Calculated properties

According to MACE-MPA-0 (machine-learned potential), Sn2GeSi (C2/m) has a VRH shear modulus G of 21.27 GPa and an isotropic Young's modulus in the Voigt–Reuss–Hill (VRH) scheme of 56.39 GPa.
At the PET-OMAD-S (machine-learned potential) level, Pb₆TeSe₂S₃ (C2/m, monoclinic) shows a VRH shear modulus G of 20.87 GPa, an isotropic Young's modulus in the Voigt–Reuss–Hill (VRH) scheme of 54.74 GPa, a highest Γ-point phonon frequency of the simulation cell of 179.8 cm⁻¹, a ΔH_mix relative to Pb₂TeS (R3̄m) and Pb₂SeS (R3̄m) of 5.839 meV/atom, a ν (Hill average) of 0.311 and a longitudinal wave velocity of the polycrystalline aggregate of 3.074 km s⁻¹.
According to GGA-PBEsol, MgCd₂ZnTe₄ (I4̄, tetragonal) has a VRH shear modulus G of 15.32 GPa, an isotropic Young's modulus in the Voigt–Reuss–Hill (VRH) scheme of 40.99 GPa, an elastic stiffness coefficient c11 of 54.54 GPa and an elastic stiffness coefficient c12 of 35.93 GPa.
According to rigid-ion Morse (force field), SnTiSiO₆ (P1, triclinic) (remark: doubtful: it relaxed to a cell whose proportions differ from the given one's by over 8%) has a VRH shear modulus G of 12.92 GPa, an isotropic Young's modulus in the Voigt–Reuss–Hill (VRH) scheme of 27.88 GPa, a highest Γ-point phonon frequency of the simulation cell of 984.1 cm⁻¹, a ΔH_mix relative to SnSi₂O₆ (C2) and SnTi₂O₆ (C2) of 9.939 meV/atom, a ν (Hill average) of 0.079 and a longitudinal wave velocity of the polycrystalline aggregate of 3.006 km s⁻¹.
At the PET-MAD-S 1.6 (machine-learned potential) level, In₄GaP₂Sb₃ (Cm, monoclinic) shows a VRH shear modulus G of 25.56 GPa, an isotropic Young's modulus in the Voigt–Reuss–Hill (VRH) scheme of 65.64 GPa, a highest Γ-point phonon frequency of the simulation cell of 315.3 cm⁻¹, a ΔH_mix relative to In₅P₂Sb₃ (Imm2) and Ga₅P₂Sb₃ (Imm2) of 20.18 meV/atom, a ν (Hill average) of 0.284 and an empirically estimated Vickers hardness of 3.860 GPa.
According to PET-OMAD-S (machine-learned potential), MgCdAl₄S₈ (F4̄3m, cubic) has a VRH shear modulus G of 29.75 GPa, an isotropic Young's modulus in the Voigt–Reuss–Hill (VRH) scheme of 79.61 GPa, an elastic stiffness coefficient c11 of 100.6 GPa, an elastic stiffness coefficient c12 of 72.55 GPa, an elastic stiffness coefficient c44 of 48.96 GPa and a highest Γ-point phonon frequency of the simulation cell of 423.3 cm⁻¹.
At the GGA-PBEsol level, Y2PtPdBi2 (R3m) (remark: doubtful) shows a VRH shear modulus G of 42.86 GPa, an isotropic Young's modulus in the Voigt–Reuss–Hill (VRH) scheme of 111.7 GPa, an elastic stiffness coefficient c11 of 152.5 GPa, an elastic stiffness coefficient c12 of 64.53 GPa, an elastic stiffness coefficient c13 of 66.61 GPa and an elastic stiffness coefficient c33 of 151.8 GPa.
According to SevenNet-0 (machine-learned potential), PtNiSi (I4̄m2, tetragonal) has a VRH shear modulus G of 27.56 GPa, an isotropic Young's modulus in the Voigt–Reuss–Hill (VRH) scheme of 78.73 GPa, an elastic stiffness coefficient c11 of 212.1 GPa, an elastic stiffness coefficient c12 of 169.4 GPa, an elastic stiffness coefficient c44 of 32.68 GPa and a ν (Hill average) of 0.428.
According to MACE-MPA-0 (machine-learned potential), TiCoCu2 (Pmmm) has a VRH shear modulus G of 35.30 GPa, an isotropic Young's modulus in the Voigt–Reuss–Hill (VRH) scheme of 97.28 GPa, a ν (Hill average) of 0.378, a longitudinal wave velocity of the polycrystalline aggregate of 4.862 km s⁻¹, an isotropic aggregate V_S of 2.153 km s⁻¹ and a Debye temperature from elastic constants of 309.7 K.
At the PET-OMat-S (machine-learned potential) level, Fe₈SeSTe₆ (Amm2, orthorhombic) shows a VRH shear modulus G of 18.13 GPa, an isotropic Young's modulus in the Voigt–Reuss–Hill (VRH) scheme of 44.71 GPa, a highest Γ-point phonon frequency of the simulation cell of 361.8 cm⁻¹, a ν (Hill average) of 0.233, a longitudinal wave velocity of the polycrystalline aggregate of 2.897 km s⁻¹ and an isotropic aggregate V_S of 1.709 km s⁻¹.
At the MACE-MPA-0 (machine-learned potential) level, Zn₃SSeTe (P3m1, trigonal) shows a VRH shear modulus G of 22.03 GPa, an isotropic Young's modulus in the Voigt–Reuss–Hill (VRH) scheme of 57.59 GPa, an elastic stiffness coefficient c11 of 84.28 GPa, an elastic stiffness coefficient c12 of 33.55 GPa, an elastic stiffness coefficient c13 of 27.88 GPa and an elastic stiffness coefficient c33 of 101.1 GPa.
At the MACE-MPA-0 (machine-learned potential) level, Al₃P₂As (Cm, monoclinic) shows a VRH shear modulus G of 41.28 GPa, an isotropic Young's modulus in the Voigt–Reuss–Hill (VRH) scheme of 107.9 GPa and a highest Γ-point phonon frequency of the simulation cell of 427.4 cm⁻¹.
According to rVV10, Ge₄S₂TeSe (Pm, monoclinic) has a VRH shear modulus G of 14.01 GPa, an isotropic Young's modulus in the Voigt–Reuss–Hill (VRH) scheme of 36.04 GPa, a highest Γ-point phonon frequency of the simulation cell of 283.8 cm⁻¹ and a ν (Hill average) of 0.286.
At the PET-OMat-S (machine-learned potential) level, Zn₅S₄Te (I4̄m2, tetragonal) shows a VRH shear modulus G of 29.10 GPa, an isotropic Young's modulus in the Voigt–Reuss–Hill (VRH) scheme of 75.44 GPa, an elastic stiffness coefficient c11 of 110.6 GPa, an elastic stiffness coefficient c12 of 25.86 GPa, an elastic stiffness coefficient c13 of 49.58 GPa and an elastic stiffness coefficient c33 of 84.73 GPa.
At the PET-OMAD-S (machine-learned potential) level, Zn₃Ag₅ (Amm2, orthorhombic) shows a VRH shear modulus G of 28.90 GPa, an isotropic Young's modulus in the Voigt–Reuss–Hill (VRH) scheme of 79.68 GPa, a highest Γ-point phonon frequency of the simulation cell of 197.9 cm⁻¹, a ν (Hill average) of 0.379, a longitudinal wave velocity of the polycrystalline aggregate of 3.884 km s⁻¹ and an isotropic aggregate V_S of 1.716 km s⁻¹.
According to PBEsol+D3(BJ)-ATM, In₂Ga₂SbP₃ (Cmm2, orthorhombic) has a VRH shear modulus G of 34.19 GPa, an isotropic Young's modulus in the Voigt–Reuss–Hill (VRH) scheme of 88.22 GPa, a highest Γ-point phonon frequency of the simulation cell of 330.7 cm⁻¹, a ΔH_mix relative to In₄SbP₃ (P4̄3m) and Ga₄SbP₃ (P4̄3m) of 19.53 meV/atom, a ν (Hill average) of 0.290 and an empirically estimated Vickers hardness of 5.163 GPa.
According to MACE-MPA-0 (machine-learned potential), Ga₂ScN₃ (Cm, monoclinic) has a VRH shear modulus G of 61.01 GPa, an isotropic Young's modulus in the Voigt–Reuss–Hill (VRH) scheme of 158.3 GPa, a highest Γ-point phonon frequency of the simulation cell of 645.4 cm⁻¹, a ν (Hill average) of 0.297, a longitudinal wave velocity of the polycrystalline aggregate of 6.504 km s⁻¹ and an isotropic aggregate V_S of 3.494 km s⁻¹.
According to GGA-PBE, CrFeB₈ (P2/m, monoclinic) has a VRH shear modulus G of 238.2 GPa, an isotropic Young's modulus in the Voigt–Reuss–Hill (VRH) scheme of 553.5 GPa, a ν (Hill average) of 0.162, a longitudinal wave velocity of the polycrystalline aggregate of 11.55 km s⁻¹, an isotropic aggregate V_S of 7.334 km s⁻¹ and a Debye temperature from elastic constants of 1238 K.
At the PET-OMat-S (machine-learned potential) level, Ti₂Ni₂SnSi (Pmn2₁, orthorhombic) shows a VRH shear modulus G of 53.74 GPa, an isotropic Young's modulus in the Voigt–Reuss–Hill (VRH) scheme of 142.7 GPa and a highest Γ-point phonon frequency of the simulation cell of 400.2 cm⁻¹.
At the EAM (force field) level, Co₃Al₂Fe (P3̄m1, trigonal) shows a VRH shear modulus G of 58.26 GPa, an isotropic Young's modulus in the Voigt–Reuss–Hill (VRH) scheme of 156.1 GPa, a highest Γ-point phonon frequency of the simulation cell of 352.0 cm⁻¹, a ΔH_mix relative to CoAl (Pm3̄m) and CoFe (Pm3̄m) of -78.84 meV/atom, a ν (Hill average) of 0.340 and a longitudinal wave velocity of the polycrystalline aggregate of 6.122 km s⁻¹.
At the SevenNet-l3i5 (machine-learned potential) level, GaAl₅Sb₅As (Pm, monoclinic) shows a VRH shear modulus G of 17.91 GPa, an isotropic Young's modulus in the Voigt–Reuss–Hill (VRH) scheme of 47.76 GPa, a highest Γ-point phonon frequency of the simulation cell of 307.8 cm⁻¹, a ΔH_mix relative to GaAl₅Sb₆ (Pm) and GaAl₅As₆ (Pm) of 16.79 meV/atom, a ν (Hill average) of 0.333 and an empirically estimated Vickers hardness of 2.705 GPa.
At the r2SCAN+rVV10 level, Ba2ZrPbO6 (I4/m) shows a VRH shear modulus G of 71.12 GPa, an isotropic Young's modulus in the Voigt–Reuss–Hill (VRH) scheme of 183.6 GPa, a ΔH_mix relative to BaPbO₃ (I4/mcm) and BaZrO₃ (I4/mcm) of -9.890 meV/atom, a ν (Hill average) of 0.290, a longitudinal wave velocity of the polycrystalline aggregate of 5.723 km s⁻¹ and an isotropic aggregate V_S of 3.111 km s⁻¹.
According to PET-OMAD-S+D3(BJ) (machine-learned potential), Zn₃CdSe₄ (P4̄3m, cubic) has a VRH shear modulus G of 24.29 GPa, an isotropic Young's modulus in the Voigt–Reuss–Hill (VRH) scheme of 64.73 GPa, an elastic stiffness coefficient c11 of 84.08 GPa, an elastic stiffness coefficient c12 of 54.52 GPa, an elastic stiffness coefficient c44 of 33.88 GPa and a ν (Hill average) of 0.332.
According to SevenNet-0 (machine-learned potential), Cd₃MgZn₂S₄Se₂ (P3m1, trigonal) has a VRH shear modulus G of 16.59 GPa, an isotropic Young's modulus in the Voigt–Reuss–Hill (VRH) scheme of 45.04 GPa, an elastic stiffness coefficient c11 of 75.76 GPa, an elastic stiffness coefficient c12 of 43.15 GPa, an elastic stiffness coefficient c13 of 36.08 GPa and an elastic stiffness coefficient c33 of 91.92 GPa.
At the MACE-MPA-0+D3(BJ) (machine-learned potential) level, Cd₂HfGeO₆ (R3, rhombohedral) shows a VRH shear modulus G of 83.23 GPa, an isotropic Young's modulus in the Voigt–Reuss–Hill (VRH) scheme of 214.8 GPa, an elastic stiffness coefficient c11 of 326.7 GPa, an elastic stiffness coefficient c12 of 143.8 GPa, an elastic stiffness coefficient c13 of 108.6 GPa and an elastic stiffness coefficient c33 of 210.7 GPa.
At the r²SCAN level, chalcopyrite CuAlSe₂ (I4̄2d, tetragonal) shows a VRH shear modulus G of 31.52 GPa, an isotropic Young's modulus in the Voigt–Reuss–Hill (VRH) scheme of 82.50 GPa, an elastic stiffness coefficient c11 of 97.73 GPa, an elastic stiffness coefficient c12 of 56.92 GPa, an elastic stiffness coefficient c13 of 59.70 GPa and an elastic stiffness coefficient c33 of 99.79 GPa.
According to PET-OMAD-S (machine-learned potential), La₃YAl₈ (P4̄m2, tetragonal) has a VRH shear modulus G of 37.18 GPa, an isotropic Young's modulus in the Voigt–Reuss–Hill (VRH) scheme of 93.83 GPa, a highest Γ-point phonon frequency of the simulation cell of 328.2 cm⁻¹, a ΔH_mix relative to YAl₂ (Fd3̄m) and LaAl₂ (Fd3̄m) of 11.94 meV/atom, a ν (Hill average) of 0.262 and a longitudinal wave velocity of the polycrystalline aggregate of 4.935 km s⁻¹.
At the PET-MAD-S 1.6+D3(BJ) (machine-learned potential) level, In₃GaP₄ (P4̄3m, cubic) shows a VRH shear modulus G of 35.42 GPa, an isotropic Young's modulus in the Voigt–Reuss–Hill (VRH) scheme of 90.98 GPa, a ΔH_mix relative to InP (F4̄3m) and GaP (F4̄3m) of 17.47 meV/atom, a ν (Hill average) of 0.284, an empirically estimated Vickers hardness of 5.349 GPa and a longitudinal wave velocity of the polycrystalline aggregate of 5.015 km s⁻¹.
According to GFN1-xTB (tight binding), InGaN₂ (C2/m, monoclinic) has a VRH shear modulus G of 64.44 GPa, an isotropic Young's modulus in the Voigt–Reuss–Hill (VRH) scheme of 164.1 GPa, a ν (Hill average) of 0.273, a longitudinal wave velocity of the polycrystalline aggregate of 5.421 km s⁻¹, an isotropic aggregate V_S of 3.030 km s⁻¹ and a Debye temperature from elastic constants of 431.9 K.
According to MACE-MPA-0 (machine-learned potential), Ga₄AlN₃P₂ (R3m, rhombohedral) has a VRH shear modulus G of 50.96 GPa, an isotropic Young's modulus in the Voigt–Reuss–Hill (VRH) scheme of 131.0 GPa, an elastic stiffness coefficient c11 of 154.2 GPa, an elastic stiffness coefficient c12 of 50.83 GPa, an elastic stiffness coefficient c13 of 72.77 GPa and an elastic stiffness coefficient c33 of 249.8 GPa.
According to r²SCAN, ScInN₂ (P4/mmm, tetragonal) has a VRH shear modulus G of 126.5 GPa, an isotropic Young's modulus in the Voigt–Reuss–Hill (VRH) scheme of 313.1 GPa, a ΔH_mix relative to InN (Fm3̄m) and ScN (Fm3̄m) of 60.60 meV/atom, a ν (Hill average) of 0.237, a longitudinal wave velocity of the polycrystalline aggregate of 7.557 km s⁻¹ and an isotropic aggregate V_S of 4.435 km s⁻¹.
According to MACE-MPA-0 (machine-learned potential), Ba₂SnTiO₆ (P4/mmm, tetragonal) has a VRH shear modulus G of 90.48 GPa, an isotropic Young's modulus in the Voigt–Reuss–Hill (VRH) scheme of 224.9 GPa, an elastic stiffness coefficient c11 of 274.4 GPa, an elastic stiffness coefficient c12 of 76.14 GPa, an elastic stiffness coefficient c13 of 90.51 GPa and an elastic stiffness coefficient c33 of 249.5 GPa.